Computed values

One impact of a neutral 25 eV Ar atom on α-cristobalite SiO$_2$(101) bearing 4.9 single silanol groups per nm² (incident along the normal, aimed at a point 0.1 Å from the highest Si atom, on a line that passes 0.87 Å from O at the top and 1.68 Å from H 0.1 Å above the top, slab at 0 K, at the moment of the greatest force on the projectile) was studied in r²SCAN molecular dynamics (remark: the total energy wasn't well conserved; one trajectory, not a mean), where its kinetic energy of the projectile equals 15.46 eV. Within r²SCAN molecular dynamics, one impact of a neutral 75 eV Ar atom on bare W(110) (incident along the normal, aimed at a point 0.1 Å from the middle of the widest gap between the top atoms, on a line that passes 1.57 Å from W at the top and 1.73 Å from W at the top, slab at 0 K, depths below the host's highest atom, negative above it) (remark: one trajectory, not a mean) is found to have a kinetic energy of the projectile (at 0.7 fs) of 75.02 eV, a kinetic energy of the projectile (at 4.1 fs) of 74.92 eV, a kinetic energy of the projectile (at 7.5 fs) of 74.48 eV, a kinetic energy of the projectile (at 11 fs) of 73.06 eV, a kinetic energy of the projectile (at 14.4 fs) of 69.20 eV and a kinetic energy of the projectile (at 18.1 fs) of 57.59 eV.